First-principles data

freestanding (010)-oriented Hf<sub>0.5</sub>Zr<sub>0.5</sub>O<sub>2</sub> thin film 6 cation layers thick, cut from the ferroelectric orthorhombic Pca2_1 phase, polar axis c, Hf and Zr in alternate planes, 2×1 cell, bare, doped with 1 Si for Hf per 53 Å² cell, dopants in the middle layers; r2SCAN on r2SCAN+rVV10 geometries (remark: not checked against measurements); energy of solution of silicon from α-cristobalite, releasing monoclinic HfO<sub>2</sub>: 0.884 eV per Si; magnitude of the doping-induced change in the vacuum-level step: 0.18 eV
freestanding (010)-oriented ZrO<sub>2</sub> thin film 6 cation layers thick, cut from the ferroelectric orthorhombic Pca2_1 phase, polar axis c, 2×1 cell, bare, 1 Si for Zr per 54 Å² cell, dopants in the middle layers; r2SCAN on r2SCAN+rVV10 geometries (remark: not checked against measurements); energy of solution of silicon from α-cristobalite, releasing monoclinic ZrO<sub>2</sub>: 0.800 eV per Si; magnitude of the doping-induced change in the vacuum-level step: 0.09 eV
free-standing HfO<sub>2</sub> slab (parent phase: tetragonal P42/nmc, orientation: (101), cation layers: 6), indexed on a 3.6 × 3.6 × 5.2 Å cell, with 2 H2O taken up on each face, doped with 1 Si for Hf per 45 Å² cell, dopants in the middle layers; r2SCAN on r2SCAN+rVV10 geometries (remark: not checked against measurements); energy of solution of silicon from α-cristobalite, releasing monoclinic HfO<sub>2</sub>: 0.985 eV per Si
C2/m β-Ga<sub>2</sub>O<sub>3</sub> as a free-standing (100) film of 6 cation layers, indexed on a 12.2 × 3.0 × 5.8 Å cell, 2×1 cell, bare, doped with 1 Si for Ga and 1 N for O per 35 Å² cell, dopants in the outermost cation layer; PBEsol on r2SCAN+rVV10 geometries (remark: not checked against measurements); solution energy (taking up α-cristobalite and NH3 and giving off β-Ga2O3 and H2O): 2.072 eV per Si; doping-induced shift of the dopant-side vacuum level relative to the far-side vacuum level: 0.55 eV
free-standing (0001) film of hexagonal La<sub>2</sub>O<sub>3</sub>, space group P-3m1, 6 cation layers thick, indexed on a 3.9 × 3.9 × 6.1 Å cell, 2×2 cell, bare, doped with 1 Si for La and 1 N for O per 53 Å² cell, dopants in the second cation layer; PBEsol on r2SCAN+rVV10 geometries (remark: not checked against measurements); solution energy (taking up α-cristobalite and NH3 and giving off hexagonal La2O3 and H2O): 3.020 eV per Si; doping-induced shift of the dopant-side vacuum level relative to the far-side vacuum level: 0.35 eV